Calculated properties

A substitutionally disordered alloy of (VxIn1−x)2O3 (x = 0.25) in R-3c, no. 167 was studied in HSE06, where its calculated band gap equals 1.87 eV.

The (101) facet of tetragonal InAu2 in I4/mmm, no. 139 (outermost layer a half layer of In, subsurface Au) was studied in r2SCAN, where its tensile surface stress averaged over directions equals 1.1 N/m.

The (20-1) surface of Sn2TeSe3 in Pm (ending in Se over Te, from the bulk band edges) was studied in HSE06, where its electron affinity equals 5.32 eV.

The (10-10) surface of hcp Sc in P63/mmc (ending in Sc over Sc) was studied in r2SCAN, where its outer atoms move out from slab middle (Sc) equals -0.08 Å.

Na on Dy's site in Dy2O3 in Ia-3 (site 8a at 0 0 0) was studied in r²SCAN with HSE06 band edges (remark: further charges may be stable), where its zero phonon line (electron capture at charge -1) equals 4.01 eV, its relaxation energy (electron capture at charge -1) equals 1.11 eV, its mean phonon energy (electron capture at charge -1) equals 45 meV, its lower bound on the Huang Rhys factor (electron capture at charge -1) equals 24.4, its classical barrier to nonradiative capture (electron capture at charge -1) equals 1.89 eV and its emission peak if radiative (electron capture at charge -1) equals 2.90 eV.

Within r2SCAN, a substitutionally disordered alloy of ZnSiAsP in I-42d, no. 122 is found to have a mixing energy of 7.2 meV/atom, an interaction parameter of 0.057 eV per shared site, a density of 4.11 g/cm³ and a volume above Vegard's law of -0.1 %.

Interstitial Br diffusion in polar orthorhombic HfO2 in Pca21, no. 29 (charge state -1) was studied in HSE06 (remark: In r2SCAN a form with the displaced host atom further from the guest, or the host further rearranged, lies up to 0.3 eV below the lowest compact form), where its migration barrier (along [0 0 1]) equals 1.06 eV.

Within DD-RSH-CAM, Nb on Lu's site in LuNbO4 in P2/c is found to have a transition level above valence band (+2/+1) of 3.32 eV, a transition level below conduction band (+2/+1) of 2.70 eV, a transition level above valence band (+1/0) of 4.78 eV and a transition level below conduction band (+1/0) of 1.23 eV.